Simulation summary

AlBa2PSi (P2_1/m, no. 11), (010) face, slab thickness = 4.3 Å by optPBE-vdW → conduction band minimum below the vacuum level 2.17 eV
MgNa2Se4Sn (I-4, no. 82), (100) face, slab thickness = 6.9 Å by GGA-PBEsol → conduction band minimum below the vacuum level 3.93 eV
ordered Mg0.5Cd0.5S0.5Se0.5 (Cm, no. 8), (010) face, slab thickness = 8.3 Å by GGA-PBEsol → conduction band minimum below the vacuum level 3.92 eV
SrS (strontium sulphide), (001)-oriented film, thickness ≈ 15 Å, Cd substituted for the outermost Sr by GGA-PBEsol → conduction band minimum below the vacuum level 5.63 eV